cubic yttria (Ia-3, No. 206), Ca_Y–F_O pair, charge +1, spin 1/2, on the Y site with 6 O at a mean 2.28 Å, about C1 symmetry, nucleus: Y with 6 O at 2.22 to 2.31 Å, 2.31 Å from the atom with the most spin / HSE (remark: the isotropic part lacks core polarization) / smallest-magnitude principal value of the ⁸⁹Y hyperfine tensor 6.90 MHz / intermediate-magnitude principal component of A(⁸⁹Y) 7.55 MHz / largest-magnitude principal value of the ⁸⁹Y hyperfine tensor 7.68 MHz